First-principles data

Within r2SCAN+rVV10 with HSE06 band edges, a lithium-on-magnesium substitution (Li_Mg) in MgZnSe2 [Pmn21] (in the growth that favours it most) (remark: further charges may be stable) is found to have a formation energy at the VBM for charge state 0 of 1.04 eV and a formation energy at the VBM for charge state -1 of 1.57 eV.